Computed values

When monoclinic Zn₂Hg₄Se₃Te₂S in Cm, no. 8 is calculated with DFT (r2SCAN), the E_f is -0.36 eV per atom.